Task: estimate the PBEsol+DMFT result for TiZnAl (Immm, no. 71).
Answer: highest long-lived on-site d-electron moment in the paramagnetic (PM) phase 0.142 μB, largest instantaneous d-shell magnetic moment 1.709 μB and quasiparticle mass enhancement 1.203

Task: estimate the PBEsol+DMFT result for Co4Ni2Pt3 (C2/m, no. 12).
Answer: highest long-lived on-site d-electron moment in the paramagnetic (PM) phase 1.293 μB, largest instantaneous d-shell magnetic moment 1.789 μB and quasiparticle mass enhancement 2.937

Q: What does PBEsol+DMFT give for Ca2CuO2F2 (I4/mmm, no. 139)?
A: The highest long-lived on-site d-electron moment in the paramagnetic (PM) phase is 0.778 μB and the largest instantaneous d-shell magnetic moment is 0.908 μB.

Q: What does PBEsol+DMFT give for NiCoSe2 (R-3m)?
A: The highest long-lived on-site d-electron moment in the paramagnetic (PM) phase is 1.013 μB and the largest instantaneous d-shell magnetic moment is 1.281 μB.

Q: What does PBEsol+DMFT give for Sr2Li2CoO2S2 (I4/mmm, no. 139) (-0.75% uniaxial deformation along [001])?
A: The highest long-lived on-site d-electron moment in the paramagnetic (PM) phase is 2.801 μB and the largest instantaneous d-shell magnetic moment is 2.846 μB.

Q: What does PBEsol+DMFT give for Ba2CuO4 (I4/mmm, no. 139) (at the lattice parameters of Ba2AgO4)?
A: The highest long-lived on-site d-electron moment in the paramagnetic (PM) phase is 0.000 μB, the largest instantaneous d-shell magnetic moment is 0.866 μB and the quasiparticle mass enhancement is 1.056.

Q: What does PBEsol+DMFT give for Ti3CoPt2Ge3 (R32)?
A: The highest long-lived on-site d-electron moment in the paramagnetic (PM) phase is 0.198 μB, the largest instantaneous d-shell magnetic moment is 1.632 μB and the quasiparticle mass enhancement is 1.252.

Task: estimate the PBEsol+DMFT result for Pd5AgSe (P4/mmm, no. 123).
Answer: highest long-lived on-site d-electron moment in the paramagnetic (PM) phase 0.026 μB, largest instantaneous d-shell magnetic moment 0.712 μB and quasiparticle mass enhancement 1.066

Task: estimate the PBEsol+DMFT result for Mn2InC2 (Cmmm, no. 65) (remark: not the ground state).
Answer: highest long-lived on-site d-electron moment in the paramagnetic (PM) phase 2.646 μB and largest instantaneous d-shell magnetic moment 3.080 μB

Q: What does PBEsol+DMFT give for B2 RuAl (Pm-3m, no. 221)?
A: The highest long-lived on-site d-electron moment in the paramagnetic (PM) phase is 0.144 μB, the largest instantaneous d-shell magnetic moment is 1.410 μB and the quasiparticle mass enhancement is 1.204.

Q: What does PBEsol+DMFT give for CaCoAuGe2 (F222, no. 22)?
A: The highest long-lived on-site d-electron moment in the paramagnetic (PM) phase is 0.786 μB, the largest instantaneous d-shell magnetic moment is 1.530 μB and the quasiparticle mass enhancement is 2.316.

Q: What does PBEsol+DMFT give for CdMnCr4Se8 (F-43m, no. 216)?
A: The highest long-lived on-site d-electron moment in the paramagnetic (PM) phase is 4.759 μB and the largest instantaneous d-shell magnetic moment is 4.786 μB.

Q: What does PBEsol+DMFT give for CaZn3V2O8 (R-3m, no. 166)?
A: The highest long-lived on-site d-electron moment in the paramagnetic (PM) phase is 0.969 μB and the largest instantaneous d-shell magnetic moment is 1.540 μB.

Q: What does PBEsol+DMFT give for SrRu2As2 (I4/mmm, no. 139)?
A: The highest long-lived on-site d-electron moment in the paramagnetic (PM) phase is 0.035 μB, the largest instantaneous d-shell magnetic moment is 1.449 μB and the quasiparticle mass enhancement is 1.107.

Task: estimate the PBEsol+DMFT result for cubic perovskite BaMoO3 (Pm-3m, no. 221) ((001) plane strained biaxially by +1.2%).
Answer: highest long-lived on-site d-electron moment in the paramagnetic (PM) phase 0.631 μB, largest instantaneous d-shell magnetic moment 1.816 μB and quasiparticle mass enhancement 1.646

Q: What does PBEsol+DMFT give for CdRh2Zn (Fm-3m)?
A: The highest long-lived on-site d-electron moment in the paramagnetic (PM) phase is 0.103 μB, the largest instantaneous d-shell magnetic moment is 1.083 μB and the quasiparticle mass enhancement is 1.228.

Q: What does PBEsol+DMFT give for orthorhombic NiGe?
A: The highest long-lived on-site d-electron moment in the paramagnetic (PM) phase is 0.042 μB, the largest instantaneous d-shell magnetic moment is 0.986 μB and the quasiparticle mass enhancement is 1.159.

Task: estimate the PBEsol+DMFT result for Zr2Ti3VO2 (Imm2, no. 44) ([010] axis strained by -3.6%, remaining dimensions unchanged).
Answer: highest long-lived on-site d-electron moment in the paramagnetic (PM) phase 0.338 μB, largest instantaneous d-shell magnetic moment 1.923 μB and quasiparticle mass enhancement 1.217

Q: What does PBEsol+DMFT give for CrIr3 (Pm-3m, no. 221) (+1% uniaxial deformation along [111])?
A: The highest long-lived on-site d-electron moment in the paramagnetic (PM) phase is 1.146 μB, the largest instantaneous d-shell magnetic moment is 2.331 μB and the quasiparticle mass enhancement is 1.844.

Q: What does PBEsol+DMFT give for Ti2InN (R3m) (on the lattice of Hf2InN)?
A: The highest long-lived on-site d-electron moment in the paramagnetic (PM) phase is 0.151 μB, the largest instantaneous d-shell magnetic moment is 1.572 μB and the quasiparticle mass enhancement is 1.248.

Q: What does PBEsol+DMFT give for infinite-layer LaNiO2 ((100) plane strained biaxially by -1%)?
A: The highest long-lived on-site d-electron moment in the paramagnetic (PM) phase is 0.755 μB and the largest instantaneous d-shell magnetic moment is 1.081 μB.

Q: What does PBEsol+DMFT give for CaRu2Ga3 (P6/mmm, no. 191)?
A: The highest long-lived on-site d-electron moment in the paramagnetic (PM) phase is 0.229 μB, the largest instantaneous d-shell magnetic moment is 1.458 μB and the quasiparticle mass enhancement is 1.302.

Task: estimate the PBEsol+DMFT result for NbPd (P4/mmm).
Answer: highest long-lived on-site d-electron moment in the paramagnetic (PM) phase 0.104 μB, largest instantaneous d-shell magnetic moment 1.760 μB and quasiparticle mass enhancement 1.125

Q: What does PBEsol+DMFT give for W2Ru (Cmmm, no. 65)?
A: The highest long-lived on-site d-electron moment in the paramagnetic (PM) phase is 0.131 μB, the largest instantaneous d-shell magnetic moment is 1.535 μB and the quasiparticle mass enhancement is 1.070.